DFT results

- cubic boron arsenide [F-43m, No. 216], uniaxial [111] strain of +4.5%: DFT-LDA average electron effective mass 0.33 m0
- zincblende cadmium telluride, (001) in-plane biaxial strain of +1.5%: DFT (PBEsol) average electron effective mass 0.05 m0; vs measured: unstrained CdTe (F-43m): electron mass = 0.11 m_e (298 K)